[r2SCAN ΔSCF] diamond-cubic Ge in Fd-3m, C on Ge's site next to P on Ge's site, at the measured lattice, charge -1, atom: Ge with 1 C at 1.94 Å and 3 Ge at 2.45 to 2.51 Å, 1.9 Å from the defect (remark: such values missed their lab check; one k-point can split like atoms by about 0.3 eV): Ge 2p XPS chemical shift relative to the defect-free host = -0.15 eV, Ge 2p BE shift due to initial-state effects, relative to the perfect lattice = -0.23 eV, core-hole screening component of the germanium 2p XPS chemical shift vs. the defect-free crystal = 0.08 eV
[PBEsol ΔSCF on r2SCAN geometries] zincblende Si0.5Ge0.5, O_i–V_Ge pair, an ordered alloy, charge 0, atom: Ge with 4 Si at 2.42 to 2.53 Å, 3.6 Å from the defect (remark: such values missed their lab check; one k-point can split like atoms by about 0.3 eV): Ge 2p XPS chemical shift relative to the defect-free host = 0.02 eV
[HSE06 ΔSCF on r2SCAN geometries] beta-trisilicon tetranitride, point defect Ge_N, charge +1, on the N site with 3 Si at 1.73 Å, atom: Ge with 1 N at 2.16 Å and 3 Si at 2.19 Å, part of the defect (remark: such values missed their lab check): Ge 2p core-level binding energy shift relative to substitutional Ge on the Si site in charge state 0 = -1.63 eV
[HSE06 ΔSCF] GeO2/Ge(001) (model 2), Ge atom (bonded to 3 O at 1.72 to 1.95 Å and 1 Ge at 2.44 Å; 0.0 Å from the defect's centre; 0.2 Å into the amorphous GeO2 from the interface) at a Ge dangling bond (backed by two O and one Ge) (charge +1; 0.2 Å into the amorphous GeO2 from the interface) in a stack (remark: atoms' shifts narrowly missed their lab check; one small model of the interface): Ge 2p core-level shift relative to the same atom in the defect-free structure = 1.08 eV